m-hafnia, defect pair of fluorine in an interstitial position and a sulfur-for-oxygen substitution, charge 0, spin 1/2, on the O site with 3 Hf at a mean 2.08 Å, about C1 symmetry, nucleus: Hf with 7 O at 2.10 to 2.25 Å and 1 S at 2.55 Å, 2.55 Å from the atom with the most spin; PBEsol on HSE06 geometries (remark: this charge is never the stable one; the isotropic part lacks core polarization); ¹⁷⁷Hf isotropic hyperfine parameter a_iso -9.49 MHz; axial part (A∥ − A_iso)/2 of the ¹⁷⁷Hf hyperfine tensor 0.57 MHz